1. Y2AlBN4 (P-6m2): vdW-DF3-opt1 density of states within about 0.2 eV of the Fermi energy 0.530 states/eV per atom
2. L12 Pb3U: DFT-HSE06 (remark: not the ground state; doubtful: the cell isn't fully relaxed) density of states within about 0.2 eV of the Fermi energy 1.230 states/eV per atom, spin polarisation in the vicinity of the Fermi level 56.34 %, G_VRH 17.43 GPa, isotropic Young's modulus in the Voigt–Reuss–Hill (VRH) scheme 47.77 GPa, elastic stiffness c11 79.64 GPa, elastic stiffness c12 52.19 GPa
3. hexagonal SnAuBa (P63/mmc): DFT (LDA) density of states within about 0.2 eV of the Fermi energy 1.078 states/eV per atom, ΔE relative to P-6m2 24.38 meV atom⁻¹
4. FeTe3 (P21/m), on the lattice of TiTe3: MS1 density of states within about 0.2 eV of the Fermi energy 0.645 states/eV per atom
5. tetragonal NbW5 (P4/mmm): rMS-RPBEl density of states within about 0.2 eV of the Fermi energy 0.413 states/eV per atom
6. hexagonal AlAg2Ca (P63/mmc): DFT-PBEsol density of states within about 0.2 eV of the Fermi energy 0.402 states/eV per atom
7. Mg3Pt2In2 (R-3m): DFT-PBEsol density of states within about 0.2 eV of the Fermi energy 0.289 states/eV per atom, G_VRH 27.19 GPa, isotropic Young's modulus in the Voigt–Reuss–Hill (VRH) scheme 74.50 GPa, elastic stiffness c11 163.7 GPa, elastic stiffness c12 127.8 GPa, elastic stiffness c13 38.65 GPa
8. trigonal Al3Pt2 (P-3m1): HSE03 density of states within about 0.2 eV of the Fermi energy 0.157 states/eV per atom
9. trigonal TiNaS2 (P-3m1), external pressure of 5 GPa: AM05 density of states within about 0.2 eV of the Fermi energy 0.505 states/eV per atom, mean carrier speed at the Fermi energy 3.704 10⁵ m/s
10. hexagonal Mn2Ge (P63/mmc), -1% uniaxial strain parallel to [0001]: DFT-PBEsol density of states within about 0.2 eV of the Fermi energy 0.954 states/eV per atom, spin polarisation in the vicinity of the Fermi level -17.41 %, largest local magnetic moment (spin contribution) 2.117 μ_B, E_strain 1.381 meV atom⁻¹, uniaxial stress σ (positive in tension) -3.541 GPa
11. monoclinic Pd4NbTi (C2/m), at the lattice parameters of TiVPd4: DFT-PBEsol density of states within about 0.2 eV of the Fermi energy 0.719 states/eV per atom, G_VRH 85.41 GPa, isotropic Young's modulus in the Voigt–Reuss–Hill (VRH) scheme 230.8 GPa, Poisson's ratio (Voigt–Reuss–Hill average) 0.351, v_L (polycrystal) 5.821 km/s, S-wave velocity of the polycrystalline material 2.789 km/s
12. 1T-TiS2 (P-3m1), [1-100]–[11-20] shear strain: +3%: GFN1-xTB (tight binding) density of states within about 0.2 eV of the Fermi energy 1.660 states/eV per atom, mean carrier speed at the Fermi energy 0.512 10⁵ m/s, E_strain 2.216 meV atom⁻¹, τ 1.349 GPa
13. orthorhombic Ag3SH2 (Immm), at the lattice parameters of Ag3SF2: vdW-DF-cx density of states within about 0.2 eV of the Fermi energy 0.300 states/eV per atom
14. TiFe3Al2 (P4/mmm), -1.2% biaxial strain in the (001) plane: MS2 density of states within about 0.2 eV of the Fermi energy 0.422 states/eV per atom, spin polarisation in the vicinity of the Fermi level -50.43 %, largest local magnetic moment (spin contribution) 1.170 μ_B, E_strain 3.991 meV atom⁻¹, average in-plane normal stress (+ tensile, − compressive) -4.175 GPa
15. V4Ni3 (P6/mmm): DFT-PBEsol density of states within about 0.2 eV of the Fermi energy 1.027 states/eV per atom, G_VRH 135.6 GPa, isotropic Young's modulus in the Voigt–Reuss–Hill (VRH) scheme 339.4 GPa, elastic stiffness c11 442.5 GPa, elastic stiffness c12 128.5 GPa, elastic stiffness c13 121.1 GPa
16. Pt2Mo-type VNi2 (Immm), +4.5% shear strain between [010] and [100]: WC density of states within about 0.2 eV of the Fermi energy 0.852 states/eV per atom, mean carrier speed at the Fermi energy 3.484 10⁵ m/s, E_strain 10.42 meV atom⁻¹, τ 6.686 GPa
17. trigonal Ti3S5Se (P3m1), at the lattice parameters of Mo3S5Se: rev-vdW-DF2 density of states within about 0.2 eV of the Fermi energy 0.387 states/eV per atom
18. tetragonal LaCaSe2 (P4/mmm), (001) plane strained biaxially by -0.75%: HSEsol+SOC density of states within about 0.2 eV of the Fermi energy 0.243 states/eV per atom, mean carrier speed at the Fermi energy 9.168 10⁵ m/s, E_strain 1.736 meV atom⁻¹, average in-plane normal stress (+ tensile, − compressive) -1.439 GPa
19. cubic Ir6Ti2B (Fm-3m): DFT (LDA) density of states within about 0.2 eV of the Fermi energy 0.367 states/eV per atom
20. rhombohedral BiSnInAu3 (R3): DFT (LDA) density of states within about 0.2 eV of the Fermi energy 0.415 states/eV per atom
21. trigonal Ti2HfTe6 (P-31m), (0001) plane strained biaxially by +2.4%: r2SCAN+D3(BJ) (remark: doubtful: the average over energy may be far from the value at the Fermi level itself, and can even change the other way) density of states within about 0.2 eV of the Fermi energy 0.419 states/eV per atom
22. SrNiPdSi (R3m): DFT-PBEsol density of states within about 0.2 eV of the Fermi energy 0.556 states/eV per atom, mean carrier speed at the Fermi energy 5.728 10⁵ m/s
23. W2Co2NiRh (C2), -1.6% biaxial strain in the (001) plane: DFT-PBEsol density of states within about 0.2 eV of the Fermi energy 1.044 states/eV per atom, E_strain 12.27 meV atom⁻¹, average in-plane normal stress (+ tensile, − compressive) -10.12 GPa
24. tetragonal AgZrSc4 (P4/mmm): mBEEF density of states within about 0.2 eV of the Fermi energy 1.327 states/eV per atom